First-principles data

Within DFT (PBEsol), a neutral sulfur-on-selenium antisite (SSe) (site 2 of 4) in trigonal Ge6SSe4Te (P3m1, No. 156) (36-atom cell, from the pure elements) is found to have a defect formation energy of -0.04 eV.